## orthorhombic Pb2PtO6 (#58)
r²SCAN results
bulk modulus: 105 GPa

## tetragonal Ni4Ir3 (#139)
r²SCAN results
mean Bader basin volume (Ni): 10.5 Å³
mean Bader basin volume (Ir): 14.8 Å³

## monoclinic BiSnS2Cl (#12)
r²SCAN+rVV10 results
field gradient Vzz (Bi): -15.8 ×10²¹ V/m²
field gradient's asymmetry (Bi): 0.28
quadrupole coupling size (Bi): 162 MHz
highest NQR line (Bi): 26.8 MHz
field gradient Vzz (Cl): -7.50 ×10²¹ V/m²
field gradient's asymmetry (Cl): 0.18

## orthorhombic CaAu2GeSe4 (#23)
r²SCAN+rVV10 results
mean Bader basin volume (Ca): 15.5 Å³
mean Bader basin volume (Au): 27.4 Å³
mean Bader basin volume (Ge): 15.2 Å³
mean Bader basin volume (Se): 30.1 Å³

## BaCu6Te6S (P2)
HSE results
theoretical least direct gap: 0.30 eV
theoretical band gap with spin-orbit coupling: 0.24 eV
theoretical least direct gap with spin-orbit coupling: 0.32 eV

## tetragonal Ca2MgPt3Al4 (#115)
r²SCAN results
quadrupole coupling size (Mg): 1.47 MHz
highest NQR line (Mg): 0.440 MHz

## orthorhombic Cs5GeAs3 (#62)
r²SCAN+rVV10 results
energy above hull: 0.0 meV/atom
cohesive energy: 2.51 eV/atom
density: 4.62 g/cm³

## orthorhombic Ta5Ga2Sn (#69)
r²SCAN results
electrons per atom (filled shells, Ta 5d): 4.1
band centre from the Fermi level (filled shells, Ta 5d): -2.22 eV
electrons per atom (filled shells, Ga 4s): 1.0
band centre from the Fermi level (filled shells, Ga 4s): -7.46 eV
electrons per atom (filled shells, Ga 4p): 2.4
band centre from the Fermi level (filled shells, Ga 4p): -3.35 eV